formula & symmetry & theory & electron effective mass m* [mₑ] \\
\hline
Ca$_{2}$ZnO$_{3}$ & P-3m1, No. 164 & PBEsol+D3(BJ) & 0.38 \\